{"compound": "oxygen interstitial near the heterointerface of an amorphous HfO2 film on amorphous In3GaZn2O8", "system": "1.0 Å from interface 1 inside amorphous HfO2, coordinated by 2 Hf + 1 O + 1 Zn in the +2 charge state and by 1 Hf + 1 In + 1 Zn in the -2 state", "method": "TASK", "remark": "one site in one model; the same calculation in HSE06 missed its lab check", "U_eff (q = 0) [eV]": 0.44, "U_eff (q = -1) [eV]": -0.33}
{"compound": "a C vacancy with added 2 H near the interface of nitrided SiO2 on the polar faces of 4H-SiC", "system": "3.8 Å into the 4H-SiC from interface 1, the Si face, (0001), of 4H-SiC against nitrided SiO2", "method": "r²SCAN", "remark": "one site in one model; not checked against measurements", "binding energy (positive if bound) relative to 2 free H atoms (Fermi level at mid-gap of 4H-SiC) [eV]": 4.96, "binding energy (positive if bound) relative to 2 free H atoms (Fermi level at the CBM of 4H-SiC) [eV]": 4.08}
{"compound": "gaseous Mo(NCMe)", "system": "name: (acetonitrile)molybdenum", "method": "B2GP-PLYP-D3(BJ)//ωB97X-D3(BJ)", "remark": "not checked against measurements; a ground state's spin is unsure; the ion may have a lower form", "adiabatic electron affinity [eV]": 0.59}
{"compound": "rutile TiO2", "space_group": "P42/mnm", "system": "Ir on Ti's site, charge +1, spin 1, about D2h symmetry, nucleus: O with 1 Ir at 1.91 Å and 2 Ti at 2.04 to 2.05 Å, 1.91 Å from the atom with the most spin, mean of 2 alike", "method": "r2SCAN on HSE06 geometries", "remark": "in a test radical the isotropic part was over 25% off the all-electron value", "isotropic ¹⁷O hyperfine constant A_iso [MHz]": -10.2, "¹⁷O dipolar hyperfine coupling T (A∥ = a_iso + 2T) [MHz]": -7.34}
{"compound": "amorphous In-Ga-Zn oxide (In:Ga:Zn = 1:2:1)", "system": "metal atom (of those within 4 Å) whose 1s level changes most at interstitial H (charge +1)", "method": "HSE06 ΔSCF on r2SCAN geometries", "remark": "not checked against measurements; a learned potential made the glass; some sites include a lasting rearrangement of the glass", "1σ spread of the Ga 2p core-level binding-energy shift over 9 sites where that atom is Ga [eV]": 0.34, "1σ spread of the In 3d core-level binding-energy shift over 10 sites where that atom is In [eV]": 0.37, "1σ spread of the Zn 2p core-level binding-energy shift over 13 sites where that atom is Zn [eV]": 0.33}
{"compound": "zinc-blende GeSi", "system": "silver on the germanium site (Ag_Ge), modeled as ordered, q = -1 defects at 1E20/cm³, no phonon scattering by electrons or holes", "method": "HSE06 (partly with r2SCAN force constants) + T-matrix and Boltzmann transport", "remark": "the same calculation in r2SCAN missed its lab check on dopants that give free carriers; rough, as its electronic state depends on the k-points; the real, disordered material conducts heat much less well; the force constants are rough", "average phonon-defect scattering rate at 0.5 THz due to the mass difference only [ns⁻¹]": 0.0023, "average phonon-defect scattering rate at 1 THz due to the mass difference only [ns⁻¹]": 0.041, "average phonon-defect scattering rate at 1.5 THz due to the mass difference only [ns⁻¹]": 0.28, "average phonon-defect scattering rate at 2 THz due to the mass difference only [ns⁻¹]": 1.5, "average phonon-defect scattering rate at 3 THz due to the mass difference only [ns⁻¹]": 20, "average phonon-defect scattering rate at 4 THz due to the mass difference only [ns⁻¹]": 12}
{"compound": "hydroxylated (0001) surface of α-quartz SiO2 with 9.7 geminal Si-OH groups per nm²", "system": "etch step (*O)SiF3 + CH3F(g) → *OCH3 + SiF4(g) (CH3F breaking the last Si-O back bond; once the site has reacted with 1 HF), cell area 1.44 nm²", "method": "r2SCAN+rVV10", "remark": "other bonds change too", "length of the new oxygen–carbon bond in the reaction product [angstrom]": 1.44}
{"compound": "an Al vacancy near the interface of SiO2 on the polar faces of Al0.25Ga0.75N", "system": "5.8 Å into the Al0.25Ga0.75N from interface 1, the metal face, (0001), of Al0.25Ga0.75N against SiO2, at a site bonded to 4 N", "method": "HSE06", "remark": "one site in one model; this method missed its lab check", "isotropic hyperfine coupling constant A_iso of the 14N nucleus with the most spin density, charge state -2 [MHz]": 39.4}